* NiCu3 (Cmmm), -1.2% biaxial strain in the (100) plane: EAM (force field) strain-induced change in total energy 2.905 meV/atom, mean in-plane normal stress in the tension-positive convention -3.361 GPa
* Co3NiSi8 (Cmmm), (001)-plane biaxial strain: -1.5%: GFN1-xTB (tight binding) strain-induced change in total energy 3.703 meV/atom, mean in-plane normal stress in the tension-positive convention -3.266 GPa
* ilmenite-type MnGeO3 (R-3), +2% uniaxial strain along [0001]: rigid-ion Morse (force field) strain-induced change in total energy 3.014 meV/atom, tension-positive uniaxial stress 4.557 GPa
* Ru5Ir (P-6m2), +0.8% strain applied along the [1-100] axis: DFT-PBEsol strain-induced change in total energy 1.217 meV/atom, tension-positive uniaxial stress 4.251 GPa
* ordered Sn0.375Si0.125Ge0.5 (P-43m), (001) in-plane biaxial strain of +2.4%, no out-of-plane cell relaxation: MACE-MPA-0 (machine-learned potential) strain-induced change in total energy 9.427 meV/atom, mean in-plane normal stress in the tension-positive convention 2.157 GPa
* Ag3CuIn8 (C222), -2.4% strain applied along the [100] axis: DFT-r2SCAN (remark: doubtful) strain-induced change in total energy 1.794 meV/atom
* Al3NPAs (P3m1), -2.4% strain applied along the [0001] axis: r²SCAN+D4 strain-induced change in total energy 6.509 meV/atom, tension-positive uniaxial stress -4.898 GPa
* WReO6 (P4/mmm), (001)-plane biaxial strain: +1.5%: SevenNet-0 (machine-learned potential) strain-induced change in total energy 12.09 meV/atom, mean in-plane normal stress in the tension-positive convention 8.950 GPa
* NaMnO2 (P-1), +1% uniaxial strain along [001]: vdW-DF (remark: doubtful: it includes the strain energy of another functional's geometry) strain-induced change in total energy -0.457 meV/atom
* KLiTa2O6 (Pmm2), +0.8% strain applied along the [010] axis: DFT-PBE strain-induced change in total energy 0.739 meV/atom, tension-positive uniaxial stress 2.481 GPa
* Mg6ZnS7 (R-3m), +1.5% strain applied along the [0001] axis: MACE-MPA-0 (machine-learned potential) strain-induced change in total energy 1.529 meV/atom, tension-positive uniaxial stress 1.859 GPa
* ordered Hf0.25Zr0.75C (C2/m), (010)-plane biaxial strain: -1.5%: SevenNet-l3i5 (machine-learned potential) strain-induced change in total energy 8.986 meV/atom, mean in-plane normal stress in the tension-positive convention -7.538 GPa
* Ge2SiN4 (P2_1/m), (001)-plane biaxial strain: +3%: SevenNet-0 (machine-learned potential) strain-induced change in total energy 21.13 meV/atom, mean in-plane normal stress in the tension-positive convention 9.136 GPa
* Cd3Ga2SnO8 (Cm), (001) in-plane biaxial strain of +2.4%, no out-of-plane cell relaxation: DFT (LDA) strain-induced change in total energy 15.05 meV/atom, mean in-plane normal stress in the tension-positive convention 7.962 GPa
* Li2H6SeSO10 (P1), (010)-plane biaxial strain: +1.6%: MACE-MPA-0 (machine-learned potential) strain-induced change in total energy 0.816 meV/atom, mean in-plane normal stress in the tension-positive convention 0.725 GPa
* Cu2InAlSe4 (I-4), uniaxially strained by +3% along [100], zero transverse strain: DFT-PBEsol strain-induced change in total energy 5.269 meV/atom, tension-positive uniaxial stress 2.541 GPa